At the PET-OMat-S (machine-learned potential) level, a 2D sheet of Hf$_{4}$Se$_{3}$STe$_{4}$ (remark: doubtful: the cell and its end members may not have kept one structure) shows an energy of mixing from HfSeTe and HfSTe as such sheets of -0.490 meV/atom.